{"formula": "Ba4In4As3P", "sg": "No. 6", "xc": "rMS-RPBEl", "remark": "doubtful: it includes the strain energy of another functional's geometry", "energy of mixing ΔE_mix (reference states: BaInP and BaInAs, both in space group Pnma) [meV atom⁻¹]": 1.394}
{"formula": "iridium monosilicide", "sg": "No. 14", "case": "(100)-oriented surface, 12.6 Å film", "xc": "MACE-MPA-0 (machine-learned potential)", "surface energy γ [J/m2]": 1.67}
{"formula": "Nb4InC2Se", "sg": "No. 187", "case": "(11-20)-oriented surface, 6.5 Å film", "xc": "HSE06 hybrid DFT", "WF [eV]": 3.88}
{"formula": "SrAuAs", "sg": "No. 187", "case": "neutral V_Au (site 2 of 2), 36-atom cell, from the pure elements", "xc": "r2SCAN meta-GGA", "defect formation enthalpy ΔH_f [eV]": 0.71}
{"formula": "IrB3", "sg": "No. 187", "xc": "DFT-LDA", "density of electronic states g(E) within roughly 0.2 eV on either side of the Fermi level [states/eV per atom]": 0.397, "Fermi velocity averaged over the Fermi surface [10⁵ m/s]": 5.811}
{"formula": "Li2TlCl3", "case": "(010) surface slab, about 8 Å thick (on the ordered crystal's own axes)", "xc": "HSE06 hybrid DFT", "theoretical direct band gap [eV]": 4.378}
{"formula": "mercury polonide", "sg": "No. 152", "case": "(10-10)-oriented surface, 5.3 Å film", "xc": "TASK", "ionization potential (IP) [eV]": 4.55}
{"formula": "Ge2SeTe", "case": "Li substituting for Ge (3-fold site) in a sheet, 25% Li", "xc": "BLYP", "theoretical maximum bandgap in the neighbourhood of the Fermi energy [eV]": 0.575, "theoretical highest occupied to lowest unoccupied eigenvalue gap [eV]": 0.000}
{"formula": "Hf3Zr3In", "sg": "No. 176", "case": "neutral B_i, 28-atom cell, from the pure elements", "xc": "r2SCAN meta-GGA", "defect formation enthalpy ΔH_f [eV]": -1.00}
{"formula": "nickel tantalate", "sg": "No. 136", "case": "Ag_Ta, 25% Ag", "xc": "DD-RSH-CAM", "remark": "doubtful", "theoretical maximum bandgap in the neighbourhood of the Fermi energy [eV]": 1.421}
{"formula": "InAlBSb3", "sg": "No. 8", "xc": "r2SCAN+D3(BJ)", "remark": "doubtful: the gap is so narrow that the bands may be crossed or inverted", "theoretical energy band gap [eV]": 0.03}
{"formula": "BaAgBi", "sg": "No. 129", "case": "(100)-oriented surface, 12.4 Å film", "xc": "HISS+SOC", "electron affinity [eV]": 2.93}
{"formula": "cubic CuRh2O4", "case": "neutral V_Rh, 28-atom cell", "xc": "r2SCAN meta-GGA", "mean outward NN displacement Δr around the defect [Å]": 0.175, "maximum displacement of a host atom from its unrelaxed position [Å]": 0.229}
{"formula": "orthorhombic SiSe2", "sg": "Ibam", "case": "Mo substituting for Si, 1 in 12", "xc": "HSE06+D3(BJ)", "theoretical highest occupied to lowest unoccupied eigenvalue gap [eV]": 1.471}
{"formula": "In2Ga3N5", "sg": "Imm2", "case": "neutral Ga-on-In antisite, 30-atom cell, from the pure elements", "xc": "DFT (PBEsol)", "defect formation enthalpy ΔH_f [eV]": -1.10}
{"formula": "orthorhombic copper germanate", "case": "vanadium atom occupying a Ge lattice site, 1 in 8", "xc": "rVV10", "remark": "not the ground state", "cell spin magnetic moment [Bohr magnetons]": 7, "largest on-site spin moment [Bohr magnetons]": 0.619}
{"formula": "Y2CdZnAs2O2", "sg": "No. 115", "xc": "HSE06 hybrid DFT", "unit cell dimension a [Å]": 4.014, "c lattice constant [Å]": 9.021, "density [g cm⁻³]": 6.140, "mean nearest-neighbor separation [Å]": 2.457, "average nearest-neighbor distance around Zn (CN = 8) [Å]": 2.747}
{"formula": "CrPt4Cu3", "sg": "No. 12", "case": "Au_Cu (next to 4 Cr and 8 Pt), 1 in 12", "xc": "AM05", "density of electronic states g(E) within roughly 0.4 eV on either side of the Fermi level [states/eV per atom]": 0.751, "cell spin magnetic moment [Bohr magnetons]": 11.23, "largest on-site spin moment [Bohr magnetons]": 2.466}
{"formula": "MnFeGe", "sg": "No. 62", "xc": "HSE06 hybrid DFT", "theoretical energy band gap [eV]": 0.00}
{"formula": "PtNi5Ga2", "sg": "I4/mmm", "case": "Cu substituting for Pt, 1 in 4", "xc": "r2SCAN meta-GGA", "density of electronic states g(E) within roughly 0.4 eV on either side of the Fermi level [states/eV per atom]": 0.632, "spin polarization around the Fermi energy [%]": -51.09, "cell spin magnetic moment [Bohr magnetons]": 7.06, "largest on-site spin moment [Bohr magnetons]": 0.457}
{"formula": "CdMgZn3O5", "sg": "P1", "xc": "DFT (PBEsol)", "atomic volume [Å³/atom]": 12.6}
{"formula": "Zn6Hg2S6TeSe", "sg": "No. 44", "xc": "DFT (PBEsol)", "enthalpy of formation [eV/atom]": -0.59}
{"formula": "Cs5AuAs2", "sg": "R-3m", "case": "Zn substituting for Au, 1 in 4", "xc": "r2SCAN+rVV10", "remark": "doubtful", "energy of substitution [eV]": 1.04}
{"formula": "Mg6ZnO7", "sg": "No. 139", "xc": "MACE-MPA-0 (machine-learned potential)", "single-crystal elastic constant C44 [GPa]": 124.7, "Poisson's ratio ν_H in the Hill approximation": 0.220}
{"formula": "Pb3CdSe3Te", "sg": "No. 160", "xc": "DFT (PBEsol)", "theoretical maximum bandgap in the neighbourhood of the Fermi energy [eV]": 0.475, "theoretical highest occupied to lowest unoccupied eigenvalue gap [eV]": 0.475}
{"formula": "Sr4In3AuN4", "sg": "No. 107", "xc": "r2SCAN meta-GGA", "theoretical energy band gap [eV]": 0.00}
{"formula": "La2Rh3Al", "sg": "No. 166", "case": "neutral Al_Rh, 24-atom cell", "xc": "HSEsol", "density of electronic states g(E) within roughly 0.4 eV on either side of the Fermi level [states/eV per atom]": 0.418}
{"formula": "Cd2SSe", "sg": "No. 122", "case": "(110)-oriented surface, 4.2 Å film", "xc": "DFT (PBEsol)", "electron affinity [eV]": 3.85}
{"formula": "Y4GeBi2Te", "sg": "No. 10", "case": "I_Te, 1 in 4", "xc": "r2SCAN meta-GGA", "energy of substitution [eV]": 0.89}
{"formula": "NiAuSnBi", "sg": "No. 156", "case": "(11-20)-oriented surface, 8.4 Å film", "xc": "DFT (PBEsol)", "surface energy γ [J/m2]": 0.87}
{"formula": "Sn6B3O9Br2Cl", "sg": "R3", "xc": "LAK", "harmonic mean of the directional hole effective masses [m_e]": 1.162, "energy of mixing ΔE_mix (reference states: Sn2BO3Br and Sn2BO3Cl, both in space group P321) [meV atom⁻¹]": 1.861}
{"formula": "L10 VIr", "sg": "P4/mmm", "case": "Nb substituting for V, 1 in 16", "xc": "r2SCAN meta-GGA", "energy of substitution [eV]": 0.03}